First-principles data

LDA gives Ge4Si3C (P3m1) (remark: doubtful: it includes the strain energy of another functional's geometry) an E_f of 0.3 eV atom⁻¹.